Formula; Space group; System; Functional; Remark; ΔE_sub [eV]
Be₂Al₃GaO₈; Pm, no. 6; Si atom occupying an Al lattice site (Si_Al) (site 2 of 3), on 1 of 9 sublattice sites; optB88-vdW; doubtful: it includes the strain energy of another functional's geometry; 2.9
TiSnS₄; P2/m, no. 10; Nb atom occupying a Sn lattice site (Nb_Sn), on 1 of 4 sublattice sites; PET-OMat-S (machine-learned potential); doubtful: it includes the strain energy of another functional's geometry; -2.0
WGeSi; P4/mmm, no. 123; Sn atom occupying a Ge lattice site (Sn_Ge), on 1 of 8 sublattice sites; DFT-PBEsol; -; 1.2
Ti3Se4; P63/m; Te substituting for Se (4-fold site), 1 in 16; DFT-PBE; doubtful: it includes the strain energy of another functional's geometry; 0.8
TaNbAl6; C2/m; Hg substituting for Al (next to 8 Al, 2 Nb and 2 Ta), 1 in 36; DFT-r2SCAN; doubtful: it includes the strain energy of another functional's geometry; 1.6
MoSeTe; P-6m2, no. 187; Sb atom occupying a Mo lattice site (Sb_Mo) (next to 6 Te), on 1 of 8 sublattice sites; DFT (LDA); doubtful: it includes the strain energy of another functional's geometry; 2.9
MoSeS; P-3m1, no. 164; As atom occupying a S lattice site (As_S) (site 1 of 2), on 1 of 12 sublattice sites; PBE+rVV10L; doubtful: it includes the strain energy of another functional's geometry; 1.8
SiO2; C2; Ga substituting for Si (site 2 of 3), 1 in 8; DFT-PBE; -; 5.7
In₂GeSiO₇; Cm, no. 8; N atom occupying an O lattice site (N_O) (site 3 of 5), on 1 of 21 sublattice sites; DFT-PBEsol; -; 5.0
InGaP₂; P3m1, no. 156; Pb atom occupying an In lattice site (Pb_In) (site 1 of 2), on 1 of 8 sublattice sites; MACE-MPA-0 (machine-learned potential); -; 1.3
Li₂TaNbO₆; R3, no. 146; W atom occupying a Ta lattice site (W_Ta), on 1 of 4 sublattice sites; LAK; doubtful: it includes the strain energy of another functional's geometry; 4.0
Sr2ZnMoO6; I4/m; W substituting for Mo, 1 in 4; r2SCAN+D3(BJ)-ATM; -; -1.2
In2GaAs3; P3m1; Pb substituting for Ga (site 1 of 2), 1 in 6; DFT-PBE; doubtful; 0.8
AuInTe₂; R3m, no. 160; Br atom occupying a Te lattice site (Br_Te) (next to 3 Au and 1 In), on 1 of 14 sublattice sites; DFT-r2SCAN; -; 0.1
Ti₃SeS₂; Cm, no. 8; Sn atom occupying a Ti lattice site (Sn_Ti) (next to 3 S and 3 Se), on 1 of 18 sublattice sites; DFT-r2SCAN; doubtful: it includes the strain energy of another functional's geometry; 4.8
Pt₃TeS₃Se₂; Cm, no. 8; In atom occupying a Pt lattice site (In_Pt) (next to 3 S, 1 Se and 2 Te), on 1 of 9 sublattice sites; DFT-r2SCAN; doubtful: it includes the strain energy of another functional's geometry; 0.0